First-principles data

Within PET-OMat-S (machine-learned potential), an atomically thin sheet of ordered Sn₀.₂₅Ge₀.₇₅Se is found to have an energy of mixing from GeSe and SnSe as such sheets of 6.589 meV/atom.